* Ir-for-Al substitution at the Σ5 (310)[001] symmetric tilt grain boundary in IrAl of CsCl type, most stable site, 1 antisite per 0.85 nm²: r²SCAN d_min(Ir-Al) at the antisite atom 2.69 angstrom, minimum Ir-Ir interatomic distance measured from the antisite atom 2.72 angstrom, Bader charge of the Ir antisite -0.80 e, Ir antisite Hirshfeld magnetic moment 0.00 μB, Voronoi polyhedron volume, Ir antisite 16.0 Å3